Calculated properties

| compound | symmetry | case | theory | surface energy [J/m2] |
|---|---|---|---|---|
| MgAl | P2/m | (001) surface, 22.7 Å film | PBEsol | 0.66 |
| Zr2NiZnGe2 | Immm | (010) surface, 5.7 Å film | SevenNet-l3i5 (machine-learned potential) | 1.55 |